Calculated properties

compound & space group & system & functional & remark & result \\
\hline
K2Mg2SbP & P4mm & 1 + 1 superlattice & r²SCAN+rVV10 & - & formation energy per atom -0.74 eV per atom \\
VW2MoSi8 & Cmmm & - & PBEsol & without LO-TO splitting & maximum zone-center phonon frequency (no LO-TO splitting) 441 1/cm \\
Zr2InN & R3m & - & LAK & doubtful: it includes the strain energy of another functional's geometry & formation energy per atom -1.11 eV per atom \\
orthorhombic Ti6TeSe3 & Amm2, orthorhombic & - & r²SCAN+D3(BJ) & - & formation energy per atom -0.96 eV per atom \\